DFT results

- (010) N5Nb3Ti2 surface (space group C2/m), 8.6 Å thin film: HSEsol vacuum work function 2.7 eV
- (010) AuBa4Sr surface (space group P21/m), 12.5 Å thin film: r²SCAN vacuum work function 2.3 eV
- (100) AgGe3Sr surface (space group I4mm), 4.5 Å thin film: PBEsol+D3(BJ) vacuum work function 4.2 eV
- LaFeSi2 (space group Cmcm), (001) surface, 6.0 Å film: HSE12s (remark: doubtful) vacuum work function 3.5 eV